* HfO2 (hafnium oxide) (Pca21), Mg_Hf–Mg_Hf center, charge -1, spin 1/2, about C1 symmetry, nucleus: Hf with 7 O at 2.04 to 2.30 Å, 2.3 Å from the atom with the most spin: PBEsol on HSE06 geometries (remark: this charge is never the stable one; the electron may be partly the host's own) Voronoi atomic spin population ρ -0.006 electrons
* 4H-silicon carbide, vanadium incorporated on the Si sublattice, 4H polytype, charge 0, spin 1/2, on the quasi-cubic site of Si, about Cs symmetry, nucleus: V with 4 C at 1.95 to 1.99 Å, part of the defect and with the most spin: PBEsol on HSE06 geometries (remark: a mean over unlike nuclei or directions; not a gapped ground state in this method) Voronoi atomic spin population ρ 0.918 electrons